Simulation summary

optB88-vdW//PBE0-D3(BJ) gives the gas-phase reaction AlH(CH3)F → Al(CH3) + HF (remark: the same calculation in ωB97M-V missed its lab check on main-group barriers) a ΔH‡ at 298 K for one step of 300.3 kJ mol⁻¹.
PW6B95-D3(BJ)//ωB97X-D3(BJ) gives the homogeneous gas-phase protolytic reaction between SiF4 and HCOOH producing SiF3OCHO and HF (remark: the same calculation in ωB97M-V missed its lab check on activation energies; the saddle lies below the separated products) an enthalpic barrier at 298 K from infinitely separated reactants along the singlet reaction path of 45.4 kJ mol⁻¹.
r2SCAN-D4//ωB97X-D3(BJ) predicts that the silylation channel of the gas-phase SiH3N(CH3)2 + Si2H6 reaction leading to CH3N(CH3)SiH2SiH3 + SiH4 (remark: not checked against measurements) has an enthalpic barrier at 298 K from infinitely separated reactants along the singlet reaction path of 199.9 kJ mol⁻¹.
ωB97M-V//PBE0-D3(BJ) gives the gas-phase reaction Rh(allyl)(chd) + NH3 → Rh(NH2)(chd) + propene (chd: 1,3-cyclohexadiene) (remark: not checked against measurements; the barrier from the reactants' complex may be much higher) a one-step activation enthalpy at 298 K relative to the separated reactants of 86.5 kJ mol⁻¹, a Δ‡G (one step, 298 K, 1 bar, from separated reactants) of 130 kJ mol⁻¹, a Δ‡G (one step, 500 K, 1 bar, from separated reactants) of 161 kJ mol⁻¹ and a Δ‡G (one step, 700 K, 1 bar, from separated reactants) of 190 kJ mol⁻¹.
PBE0-D3(BJ)//ωB97X-D3(BJ) gives the gas-phase abstraction Cu(acac)2 + H → Cu(CH3C(O)CHC(CH2)O)(acac) + H2 (acac: acetylacetonate) (remark: the same calculation in ωB97M-V missed its lab check on activation energies) a transition-state enthalpy relative to the separated reactants at 298 K for the triplet pathway of 15.0 kJ mol⁻¹.
CCSD(T)//PBE0-D3(BJ) predicts that the gas-phase reaction InMe2(nPr) → InHMe2 + propene (remark: not checked against measurements) has an enthalpy of activation, ΔH‡, at T = 298 K for one step of 141.9 kJ mol⁻¹.
PBE0-D3(BJ) gives the gas-phase reaction AlH2(NH2) → AlH + NH3 (remark: not checked against measurements) an enthalpy of activation, ΔH‡, at T = 298 K for one step of 283.2 kJ mol⁻¹ and a ΔS‡ (298 K, 1 bar), one step of 10 J/(mol K).
r2SCAN-D4//PBE0-D3(BJ) gives the gas-phase reaction Ga(NEtMe)3 + H2S → Ga(NEtMe)2(SH) + HNEtMe (remark: not checked against measurements; the reactants first form a complex; the barrier from the reactants' complex may be much higher) a one-step activation enthalpy at 298 K relative to the separated reactants of -21.9 kJ mol⁻¹.
ωB97M-V//PBE0-D3(BJ) predicts that the gas-phase reaction Zr(MeCp)2Me(OMe) + H2O → Zr(MeCp)2(OH)(OMe) + CH4 (remark: not checked against measurements; the barrier from the reactants' complex may be much higher) has a one-step activation enthalpy at 298 K relative to the separated reactants of 42.5 kJ mol⁻¹, a Δ‡G (one step, 298 K, 1 bar, from separated reactants) of 93 kJ mol⁻¹, a Δ‡G (one step, 500 K, 1 bar, from separated reactants) of 127 kJ mol⁻¹ and a Δ‡G (one step, 700 K, 1 bar, from separated reactants) of 159 kJ mol⁻¹.
RPBE//PBE0-D3(BJ) gives the gas-phase reaction (CH3)3CNH2 → CH3C(CH2)CH3 + NH3 (remark: the same calculation in ωB97M-V missed its lab check on main-group barriers) a ΔH‡ at 298 K for one step of 261.6 kJ mol⁻¹.
ωB97M(2)//PBE0-D3(BJ) gives the gas-phase reaction Sn(iPr)4 → SnH(iPr)3 + propene (remark: not checked against measurements) an enthalpy of activation, ΔH‡, at T = 298 K for one step of 317.1 kJ mol⁻¹.
ωB97M-V//PBE0-D3(BJ) gives the gas-phase reaction Zr(OEt)4 + NH3 → Zr(NH2)(OEt)3 + EtOH (remark: not checked against measurements; the saddle lies below the separated products; the barrier from the reactants' complex may be much higher) a one-step activation enthalpy at 298 K relative to the separated reactants of 35.7 kJ mol⁻¹, a Δ‡G (one step, 298 K, 1 bar, from separated reactants) of 83 kJ mol⁻¹, a Δ‡G (one step, 500 K, 1 bar, from separated reactants) of 115 kJ mol⁻¹ and a Δ‡G (one step, 700 K, 1 bar, from separated reactants) of 146 kJ mol⁻¹.
PW6B95-D3(BJ)//ωB97X-D3(BJ) predicts that the gas-phase protolysis MoCp(CO)2(NO) + CH3OH → Mo(CH3O)(CO)2(NO) + CpH (remark: the same calculation in ωB97M-V missed its lab check on activation energies; the saddle lies below the separated products) has an enthalpic barrier at 298 K from infinitely separated reactants along the singlet reaction path of 131.6 kJ mol⁻¹.
optB88-vdW//PBE0-D3(BJ) gives the gas-phase reaction AlHI2 → AlI + HI (remark: the same calculation in ωB97M-V missed its lab check on main-group barriers) a ΔH‡ at 298 K for one step of 198.6 kJ mol⁻¹.
r2SCAN-D4//ωB97M-V predicts that the gas-phase reaction W(OEt)5 → W(OH)(OEt)4 + C2H4 (remark: not checked against measurements; the program warned about an electronic state) has an enthalpy of activation, ΔH‡, at T = 298 K for one step of 206.1 kJ mol⁻¹.
ωB97M-V//ωB97X-D3(BJ) predicts that the gas-phase silylation Al(CH3CH(CH3)O)(CH3)2 + SiH4 → Al(SiH3)(CH3)2 + CH3CH(CH3)OH (remark: not checked against measurements; the saddle lies below the separated products) has an enthalpic barrier at 298 K from infinitely separated reactants along the singlet reaction path of 123.2 kJ mol⁻¹.